Calculated properties

CsS2 [I-42d]; r2SCAN+rVV10; mean Bader basin volume (Cs): 39.3 Å³; mean Bader basin volume (S): 32.6 Å³